DFT results

## Au3Ag3Ga [P63/m], Cd substituting for Ga, 1 in 4
PBEsol results
substitution energy: -0.08 eV

## rock-salt ZrN [Fm-3m], Ru substituting for Zr, 3.7% Ru
mBEEF results
density of states within about 0.4 eV of the Fermi level: 0.321 states/eV per atom